At the LAK on r²SCAN geometries level, an O atom (bonded to 2 Ga and 1 Zn; to 2 Ga and 2 Zn without the defect; 3.69 Å from the defect) at interstitial H (charge +1; as a hydroxyl; nearest metals Ga at 2.5 Å, Zn at 2.5 Å, Ga at 2.7 Å, Ga at 3.4 Å and In at 3.4 Å) in amorphous InGaZnO4 generated with a cooling rate of 270 K/ps (remark: such values missed their lab check; a learned potential made the glass) shows a C_Q (e²qQ/h) of ¹⁷O of -4.23 MHz.